{"compound": "kappa-phase Zr9Mo4O3", "system": "F-for-O substitution, 1 out of 6", "method": "r2SCAN meta-GGA", "lattice constant a [Å]": 8.679, "lattice parameter c [Å]": 8.503, "average distance from the dopant site to its 6 nearest neighbors [Å]": 2.383, "volume change per atom [%]": 0.725}
{"compound": "B1 HfN", "system": "Lu-for-Hf substitution, 1 out of 27", "method": "HSE06 hybrid DFT", "N(E) within ~0.4 eV of EF [states/eV per atom]": 0.234}
{"compound": "Hf3V2Ge3", "space_group": "P63/mcm", "method": "BLYP", "N(E) within ~0.4 eV of EF [states/eV per atom]": 0.639}
{"compound": "Mg2YGa4", "space_group": "C2/c", "system": "(001) surface, 8.7 Å film", "method": "HISS", "remark": "doubtful: it includes the strain energy of another functional's geometry", "surface energy σ [J/m2]": 0.96}
{"compound": "Mg3In2SnO8", "space_group": "Cm", "system": "neutral O vacancy (site 5 of 8), 28 atoms per supercell, pure elements as reference", "method": "r2SCAN meta-GGA", "defect formation enthalpy ΔHf [eV]": 4.79}
{"compound": "Ba7Ca", "space_group": "Fm-3m", "system": "neutral Ba vacancy (next to 10 Ba and 2 Ca), supercell size: 32 atoms, chemical potential limit: Ba-rich", "method": "DFT (PBEsol)", "defect formation enthalpy ΔHf [eV]": 1.09}
{"compound": "MnCo2Al3", "space_group": "P4/mmm", "system": "(110) surface, 4.0 Å film", "method": "DFT (PBEsol)", "magnetic moment [Bohr magnetons per atom]": 0.54}
{"compound": "La2YIn3Te6", "space_group": "C2/m", "method": "r2SCAN meta-GGA", "average volume per atom [A^3/atom]": 36.3}
{"compound": "(11-20) Li2BaSrBi2 surface", "space_group": "P-3m1", "system": "film thickness 7.4 Å", "method": "HSE06 hybrid DFT", "avg. NN distance rNN [Å]": 3.009, "vertical distance between the film's topmost and bottommost nuclei [Å]": 5.817, "min. internuclear distance [Å]": 2.755}
{"compound": "HgZn2SSe2", "space_group": "P1", "method": "r2SCAN meta-GGA", "bulk modulus B0 [GPa]": 63}
{"compound": "(11-20) HfNi2As2 surface", "space_group": "P-3m1", "system": "film thickness 5.9 Å", "method": "vdW-DF-C09", "N(E) within ~0.2 eV of EF [states/eV per atom]": 0.683}
{"compound": "Pt4Au3", "space_group": "R-3m", "method": "r2SCAN meta-GGA", "N(E) within ~0.4 eV of EF [states/eV per atom]": 0.927}
{"compound": "Zr3PdZn8", "space_group": "Cm", "method": "BEEF-vdW", "N(E) within ~0.4 eV of EF [states/eV per atom]": 0.617}
{"compound": "(11-20) HgZn4Se2Te3 surface", "space_group": "R3m", "system": "film thickness 8.5 Å", "method": "r2SCAN meta-GGA", "E_vac − E_CBM [eV]": 3.75}
{"compound": "MgInBi", "space_group": "F-43m", "method": "HSE06 hybrid DFT", "remark": "doubtful: the gap is so narrow that the bands may be crossed or inverted", "computed band gap [eV]": 0.02}
{"compound": "Pd2AuAgSn4", "space_group": "P-3m1", "method": "GAM", "remark": "doubtful: it includes the strain energy of another functional's geometry", "ΔEf [eV atom⁻¹]": -0.09}